First-principles data

At the rev-vdW-DF2 level, CH$_2$NH$_2$ adsorbed on the Ru (10$\bar{1}$5) facet (remark: this method missed its lab check) shows an E$_{form}$ (ref. CH$_4$(g), NH$_3$(g), H$_2$(g)) of -0.31 eV.
According to optB88-vdW//rev-vdW-DF2, Al(CH$_3$)F adsorbed on the Rh (211) facet (remark: the same calculation in rev-vdW-DF2 missed its lab check; some starts fell apart, so it may be short-lived) has a formation energy relative to Al(s), CH$_4$(g), HF(g) and H$_2$(g) of -2.95 eV.